Simulation summary

## HfWS₄ (space group P6̄m2, hexagonal), using the WVS₄ cell parameters
PBE results
average DOS within approximately ±0.2 eV of the Fermi level: 0.153 states/eV per atom

## CdGeAs4O2 (space group P-6m2)
PBEsol results
average DOS within approximately ±0.2 eV of the Fermi level: 0.387 states/eV per atom

## Ni₂YSi₂ (space group I4/mmm, tetragonal)
vdW-DF2 results
average DOS within approximately ±0.2 eV of the Fermi level: 0.593 states/eV per atom

## SrSi2 (space group P-3m1)
PBEsol results
average DOS within approximately ±0.2 eV of the Fermi level: 0.232 states/eV per atom